We ran r²SCAN+rVV10 on the reaction N-H* + InMe3 → N-InMe2* + CH4 (first ligand exchange) on Si(100)-(2×1):NH2,H with one NH2 and one H per dimer and the NH2 groups aligned along one side of the row (A = 1.18 nm² per surface cell) and found that its change in activation energy on including ZPE, with the adsorbed state as the initial state is -0.15 eV, its zero-point energy correction to the transition-state energy relative to the separated reactants is -0.10 eV, its ZPE correction to the adsorption energy of the unreacted adsorbed state is 0.05 eV and its ZPE(separated products) − ZPE(separated reactants) is 0.00 eV.